DFT results

NbAs (I41md), free-standing 1.29 nm diameter [110] nanowire, 36 atoms per repeat, as Nb18As18 by r2SCAN (remark: partly reconstructed from the ideal cut) -> average bond length change upon relaxation from the ideal cut 3.2 %, max. NW cross-sectional width (nucleus to nucleus) 12.0 Å